Simulation summary

Crystal & Space group & Case & Functional & Remark & Result \\
\hline
amorphous SiO2 with 1.4 free OH per nm² & - & etch step (*O)2SiF2 + HCl(g) → (*O)SiClF2 + *OH (HCl breaking the Si-O back bond; once the site has reacted with 1 HF), at the Si that starts bonded to F at 1.58, F at 1.58, O at 1.59 and O at 1.61 Å, whose 1.59 Å bond breaks, 1.45 nm² cell & r2SCAN+rVV10 & one patch of a glass that a learned potential made; one site of one small amorphous model; the surface is metastable, as it has a lower form & r(Si–Cl) (newly formed bond, product) 1.98 Å; r(O–H) (newly formed bond, product) 0.96 Å \\
amorphous In-Ga-Zn oxide (In:Ga:Zn = 2:3:1) & - & O atom (bonded to 2 Ga and 2 Zn; 2.75 Å from the defect) at an O vacancy (charge +2; the missing O was bonded to 1 In and 2 Ga; nearest metals Ga at 2.2 Å, In at 2.2 Å, Ga at 2.8 Å, Zn at 3.0 Å and In at 3.1 Å) & HSE06 on r2SCAN geometries & such values missed their lab check; a learned potential made the glass & ¹⁷O QCC (C_Q) -2.55 MHz \\
rhombohedral AlLaO$_3$ & - & Zr on the La site, Δμ$_i$ = 0 for all elements, relative to the elemental phases & r2SCAN with HSE06 band edges & not checked against measurements & formation energy with the Fermi level at midgap 1.70 eV; favored charge state for the Fermi level at the gap center 1 e \\
parallel-plate capacitor of wurtzite-type Al$_{0.86}$Sc$_{0.14}$N(0001) with both Rh(111) plates grounded & - & thickness 8 cation planes, cation-ordered alloy (zigzag chains of the less abundant cation), fcc-Rh strained in plane to the ferroelectric, atomically sharp interfaces, monodomain & r2SCAN+rVV10 & the same calculation in HSE06 missed its lab check & E$_C$ − E$_F$ at the interface that the polarisation points away from 2.25 eV; n-type Schottky barrier with polarisation pointing towards the interface 2.33 eV; hole barrier height for polarization directed away from the interface 1.64 eV; E$_F$ − E$_V$ at the interface that the polarisation points towards 1.55 eV \\
h-BN-like AlN with 4.17% Fe substitution on the cation sublattice, layers constrained to be planar & - & zero pressure, one Al$_{46}$Fe$_2$N$_{48}$ SQS & r2SCAN+rVV10 & not checked against measurements & lattice parameter a 3.295 Å; c-axis lattice parameter 4.145 Å \\
reaction Sc(Me-amd)Cp2(g) + 1/2 Si2H6(g) → ScSi(s) + 5/2 CpH(g) + 3/2 HCN(g) + 11/4 H2(g) + 1/4 N2(g) & - & Me-amd: N,N'-dimethylacetamidinate & optB88-vdW//rev-vdW-DF2 & this method missed its lab check, putting depositions too far uphill & reaction energy (electronic) 5.91 eV; reaction free energy at 200 °C with each gas at 1 bar 1.77 eV; reaction free energy at 300 °C with each gas at 1 bar 1.03 eV; reaction free energy at 400 °C with each gas at 1 bar 0.30 eV \\
amorphous 3:1:1 indium-gallium-zinc oxide & - & O atom (bonded to 3 In and 1 Ga; 3.40 Å from the defect) at interstitial H (charge -1; as a hydroxyl; nearest metals Ga at 2.5 Å, In at 2.7 Å, Ga at 2.7 Å, In at 2.9 Å and Ga at 3.1 Å) & LAK on r2SCAN geometries & such values missed their lab check; a learned potential made the glass; it may ionize in a larger cell; metals trap two of the electrons, and in HSE06 such forms are almost never as stable as charge +1; includes a lasting rearrangement of the glass & ¹⁷O QCC (C_Q) 2.00 MHz \\
single W adatom on the Cu_0.75Ag_0.25 top layer of Cu(111) & - & - & RPBE & not checked against measurements; the added element's arrangement is assumed & adatom migration barrier for hopping in the most favourable direction 0.468 eV; exchange-mechanism migration barrier of the adatom at the surface 0.659 eV \\
clean Ir(111) & - & surface Ir atom (bonded to 9 Ir, and to Cl of the adsorbate; level with the adsorbate-free surface's top heavy atom; one of 6 alike) beside the adsorbed product of the step WCl4* → WCl3* + Cl* (earlier: WCl5 dissociates at its bond to Cl), 0.98 nm⁻² coverage & r2SCAN ΔSCF on r2SCAN+rVV10 geometries & its lab check passed, but had no case like this; the product may have lower forms & Ir 4f7/2 core-level binding energy relative to E$_F$ (calibrated against one experimental peak) 60.46 eV; Ir 4f7/2 relative binding energy (substrate line set to zero) -0.35 eV; initial-state contribution to the Ir 4f7/2 core-level shift relative to the substrate peak -0.35 eV; final-state component of the Ir 4f7/2 CLS (referenced to the substrate line) 0.00 eV \\
the reaction CoCl2* + Si* → CoCl* + SiCl* on Si-terminated CoSi2(111) precovered with 16.1 Si per nm² & - & 1.12 nm² cell & optB88-vdW//rev-vdW-DF2 & the same calculation in rev-vdW-DF2 missed its lab check on clean surfaces' barriers; the barrier may be too low, as DFT didn't follow the whole path; DFT didn't follow the whole path & E$_a$ of the reverse step, with the products adsorbed apart as the reference 0.30 eV \\
Si-I & - & substitutional S neighboring substitutional As, charge state 0, Cs symmetry, close to C3v & r2SCAN & - & S–Si separation averaged over 3 neighbours of the defect's sulfur atom (64-site supercell, single-k-point sampling) 2.292 Å; net μ$_{spin}$ 1 μB \\
amorphous 5:1:6 indium-gallium-zinc oxide & - & In atom (bonded to 4 O and 1 H; to 5 O without the defect; 2.00 Å from the defect) at an O vacancy holding one H (charge +1; as H on metal; the missing O was bonded to 3 In and 1 Zn; nearest metals Zn at 2.0 Å, In at 2.3 Å, In at 2.4 Å, In at 2.8 Å and In at 2.8 Å) & LAK on r2SCAN geometries & such values missed their lab check, which had only other elements; a learned potential made the glass; the sign means little, as η is near 1 & indium-115 quadrupolar coupling C_Q 145 MHz \\
amorphous In-Ga-O with In:Ga = 1:2 & - & In atom (bonded to 5 O; 3.42 Å from the defect) at an O vacancy holding one H (charge -1; as H on metal; the missing O was bonded to 2 In and 1 Ga; nearest metals In at 1.6 Å, Ga at 1.8 Å, In at 2.5 Å, Ga at 3.1 Å and Ga at 3.3 Å) & r2SCAN & such values missed their lab check, which had only other elements; a learned potential made the glass; metals trap two of the electrons, and in HSE06 such forms are almost never as stable as charge +1 & indium-115 quadrupolar coupling C_Q -220 MHz; η (EFG) 0.54 \\
N-site-doped GaN (P63mc, [Sn]/([Sn]+[N]) = 6.25%, N_Sn = 2.7×10²¹ cm⁻³) & - & periodic neutral impurities, r2SCAN lattice of the undoped host, spin-orbit coupling neglected & r2SCAN & not checked against measurements & doping-induced shift of the lowest level of the split valence band edge (majority spin) -0.649 eV; spectral weight of the lowest majority-spin VBM-derived level 7 %; majority-spin VB edge shift (doped − undoped), second-lowest split level -0.143 eV; majority-spin spectral weight of the second-lowest level of the split valence band edge 64 %; shift on doping of the third-lowest level into which the valence band edge splits, majority spin 2.736 eV; spectral weight of the third-lowest level into which the valence band edge splits, majority spin 14 % \\
polar o-phase (Pca21) Hf$_{0.5}$Zr$_{0.5}$O$_2$ (100) film with 3 layers of metal ions and vacuum on both sides & - & c-axis polarization, alternating hafnium and zirconium planes, uncovered surfaces & one-shot HSE06 on r2SCAN+rVV10 orbitals and geometries & not checked against measurements; it may have no barrier to the lower form; only metastable; the k-mesh can miss a band edge & ionization potential E$_{vac}$ − E$_{VBM}$ at the positively polarized surface 7.94 eV; ionization energy of the negative polar surface 8.07 eV; electron affinity χ of the positively poled surface 2.98 eV; EA of the negatively polarized surface 3.11 eV; theoretical E$_g$ (counting any surface states) 4.96 eV \\
monoclinic ZrO$_2$ & - & Au on the Zr site, spin magnetic moments of 1 and 0 μB in charge states -2 and -3, respectively, metastable in charge state -3 & r2SCAN & the host also self-traps holes; such values missed their lab check & full width at half maximum of the emission band at 0 K for hole capture at charge -3 0.48 eV \\
AlRu & Pm$\bar{3}$m & Ca on the Al site & r2SCAN & not checked against measurements & Ca impurity formation energy, referenced to bulk Ca and bulk Al 3.79 eV \\
ZrO$_2$:Ti (12.5 cat%) in the monoclinic P21/c phase & - & in-plane cell vectors of the polar phase's (111) plane scaled by 0% biaxial strain, own orientation of lowest energy, one special quasi-random Zr$_{28}$Ti$_4$O$_{64}$ cell & r2SCAN+rVV10 & the monoclinic phase is strongly distorted & in-plane film stress, averaged over the two in-plane directions (tensile > 0) 2.2 GPa \\
Ruddlesden-Popper Sr$_4$Ti$_3$O$_{10}$ with Sr-site Ca substitution (x = 1/2 per formula unit) & - & stress-free, space group P1, the ideal Ruddlesden-Popper cell's axes a ≤ b & r2SCAN+rVV10 & not checked against measurements; the cell is polar, so this may be a frozen ferroelectric's response; includes local shifts around the defects & ionic polarization P$_{ion}$ (nominal charges) 3.9 μC/cm2 \\
the gas-phase oxidative addition RhCl3 + HF → RhHCl3F & - & - & ωB97M-V//ωB97X-D3(BJ) & this method missed its lab check on transition metals' reaction enthalpies; a ground state's spin is unsure; a species has a lower, rearranged form & ΔH$_{rxn}$ at 298 K 149.4 kJ mol⁻¹; Gibbs free energy change for the reaction at 100 °C and 1 bar 195.3 kJ mol⁻¹; Gibbs free energy change for the reaction at 200 °C and 1 bar 207.3 kJ mol⁻¹; Gibbs free energy change for the reaction at 300 °C and 1 bar 219.0 kJ mol⁻¹; Gibbs free energy change for the reaction at 400 °C and 1 bar 230.6 kJ mol⁻¹ \\
fluorinated rutile GeO$_2$(110) with 5.6 terminal F/nm² and 5.6 bridging F/nm², plus 7.5 adsorbed HF/nm² & - & removal of one surface atom as H2O(g), simulation cell with a 1.07 nm² cross-section parallel to the surface & r2SCAN+rVV10 & not checked against measurements; a rebuilt layer, which a real surface needn't reach; an upper bound; sensitive to the slab's thickness & energy of removal at the most favourable site found, using surface ligands where any are needed 1.81 eV \\
otherwise clean GaN(10$\bar{1}$0) having one silicon atom in the nearest like top site not bonded to the site & - & reaction CH3* + H* → CH4(g) (recombinative desorption) at two bonded surface atoms (Ga-CH3 and N-H), cell cross-section 1.32 nm² parallel to the surface & transition-state theory on HSE06-D3(BJ)//r2SCAN+rVV10 & r2SCAN+rVV10 missed its lab check on barriers & log10 k (k in s⁻¹) at 700 °C 1.2; log10 k (k in s⁻¹) at 900 °C 3.2; log10 k (k in s⁻¹) at 1100 °C 4.7 \\
amorphous Ga-Zn-O with Ga:Zn = 2:1 & - & O atom (neighbours Ga at 1.84 Å (which has 4 O), Ga at 1.94 Å (5 O), Zn at 2.03 Å (5 O), Zn at 2.15 Å (5 O)), quenched sample no. 2, free of defects, convolved with a 1 eV broadening function, energies calibrated on the observed peak of ZnO & r2SCAN with a full core hole & such values missed their lab check; a learned potential made the glass & leading-edge position of the O K-edge XAS at σ$_{abs}$ = 0.25 Mb 532.79 eV; center of gravity of the O K-edge absorption from 528 to 548 eV 539.07 eV; O K-edge XAS peak position (1st of 3 peaks) 534.9 eV; O K-edge NEXAFS peak energy (2nd peak out of 3) 537.5 eV; O K-edge XAS peak energy E$_{peak}$ (3rd of 3) 541.4 eV \\
Si-doped InAlP$_2$ (P4̅m2), 6.25% Si_P, 1.4×10²¹ cm⁻³ & - & ordered alloy, neutral dopants in a periodic supercell, undoped r2SCAN lattice parameters & r2SCAN & not checked against measurements & SOC correction to E$_V$ − E$_F$ in a rigid-band model of the pristine host at equal hole density 0.026 eV \\